First-principles data

crystal  case  method  mean distance from Cl to 3 Si neighbours (for the defect's Cl) [Å]  net spin moment [μB]
4H-carborundum  Cl-for-C substitution (Cl_C), 4H structure, net charge +2, Cs-symmetric geometry  DFT (r2SCAN)  2.263  1